Simulation summary

formula & space group & system & theory & result \\
\hline
BaSrAgCuO4 & Pmmm & +1.2% shear strain between [100] and [001] & PBEsol+DMFT & max. long-lived d moment (PM state) 0.015 μ_B; largest instantaneous d-shell moment m$_{inst}$ 0.392 μ_B; effective mass enhancement 1.005 \\
Mn-Fe-Co-Ni compound MnFeCo$_3$Ni$_3$ & Amm2 & - & PBEsol+DMFT & max. long-lived d moment (PM state) 2.882 μ_B; largest instantaneous d-shell moment m$_{inst}$ 3.229 μ_B \\
Sr2NiCuP2 & P-6m2 & - & PBEsol+DMFT & max. long-lived d moment (PM state) 0.135 μ_B; largest instantaneous d-shell moment m$_{inst}$ 0.945 μ_B; effective mass enhancement 1.334 \\
Co-Ni compound CoNi$_5$ & P$\bar{6}$2m & -2% biaxial strain parallel to (0001) & PBEsol+DMFT & max. long-lived d moment (PM state) 1.207 μ_B; largest instantaneous d-shell moment m$_{inst}$ 1.726 μ_B; effective mass enhancement 2.374 \\